DFT results

* monoclinic HfO2 [P21/c], Sc on Hf's site next to Zr on Hf's site, charge +1, spin 1, about C1 symmetry, nucleus: Hf with 7 O at 2.04 to 2.24 Å, 2.16 Å from the atom with the most spin: HSE06 atomic spin population (Voronoi partitioning) -0.011 electrons, spin-up minus spin-down s occupation in the atom's PAW sphere -0.001 electrons, p-orbital spin population in the atom's PAW sphere -0.001 electrons, integrated d spin density inside the atomic PAW sphere -0.012 electrons
* amorphous SiO2 with 4.1 OH per nm², band of the Si-O stretch of OH bonded to Si (mixed with the bend of OH bonded to Si; the highest in wavenumber of 3 such; one mode per cell) at the reacting site after the step O-H* + HfCl4 → O-HfCl3* + HCl, 1.5 nm² cell: PBEsol (remark: such values missed their lab check in r2SCAN+rVV10; one small patch, and a learned potential made the glass; the product may have lower forms) harm. freq. 1052 cm⁻¹